First-principles data

At the r2SCAN+rVV10 level, In6Se7S (R3m) (far pair) shows a density of states N(E) averaged over approximately E_F ± 0.4 eV of 0.170 states/eV per atom.

At the MS-B86bl level, monoclinic AuPd (C2/m) shows a density of states N(E) averaged over approximately E_F ± 0.4 eV of 0.994 states/eV per atom.

At the AM05 level, the tetragonal CrTi2Zr2N5(110) surface (I4mm) (8.7 Å thick) (remark: not the ground state; doubtful: it includes the strain energy of another functional's geometry) shows an E_surf of 1.32 J/m2.

At the HSE level, a substitutional cadmium impurity at the aluminum site (Cd_Al) (next to 8 Al and 4 Ta) in tetragonal Al5NiTaTi (P4/mmm) (1/20 substitution) shows a density of states N(E) averaged over approximately E_F ± 0.4 eV of 0.423 states/eV per atom, an electron spin polarization in an energy window around E_F of -12.60 % and a maximum local spin moment of 1.224 μ_B.

At the MVS level, the rhombohedral AlAg6(0001) surface (R-3) (7.0 Å thick) shows a work function φ of 4.54 eV.

At the DFT-LDA level, a neutral native selenium interstitial (Se_i) in monoclinic ZrSnK2Se4 (P2/m) (supercell size: 32 atoms) shows a total spin moment m_s of the cell of 0.000 μ_B and a maximum local spin moment of 0.000 μ_B.

At the HSE level, Y4Au3Zn (P4/mmm) shows a density of states N(E) averaged over approximately E_F ± 0.4 eV of 0.475 states/eV per atom.

According to r²SCAN, a neutral Ni vacancy (12-fold site) in HfTiNi2Si2 (Pmn21) (24-atom cell) has a density of states N(E) averaged over approximately E_F ± 0.4 eV of 0.496 states/eV per atom.

At the rev-vdW-DF2 level, the monoclinic Ag2Sr2Ge(010) surface (C2/c) (8.9 Å thick) shows a work function φ of 2.93 eV.

At the r²SCAN level, FeBiO4 (I41md) shows a density of states N(E) averaged over approximately E_F ± 0.4 eV of 0.151 states/eV per atom, an electron spin polarization in an energy window around E_F of -7.82 % and a maximum local spin moment of 2.885 μ_B.

At the vdW-DF-cx level, the cubic AlMo2Ti(110) surface (F-43m) (4.4 Å thick) shows a work function φ of 4.24 eV.

According to GGA-PBEsol, a substitutional strontium impurity at the rubidium site (Sr_Rb) (5-fold site) in monoclinic Rb2SiS3 (C2/m) (1/12 substitution) has a computed maximum gap around the Fermi energy of 2.678 eV and a computed HOMO-LUMO gap of 0.000 eV.

At the HSE level, a substitutional chlorine impurity at the sulfur site (Cl_S) (next to 4 Ag and 2 Y) in monoclinic AgYCaS3 (C2/m) (1/18 substitution) shows a computed maximum gap around the Fermi energy of 1.710 eV and a computed HOMO-LUMO gap of 0.000 eV.

According to HSE, the (110) surface of Ba2CaTeO6 (Fm-3m) (5.9 Å film) has an E_vac − E_VBM of 5.94 eV.

According to vdW-DF3-opt1, monoclinic BiSr4Cs2SbO10 (C2/m) has an electron band mass of 0.60 m_0.

According to sX-LDA, the trigonal ordered Cs1.5Rb0.5KSb(11-20) surface (P3m1) (15.4 Å thick) has a computed direct band gap of 0.185 eV.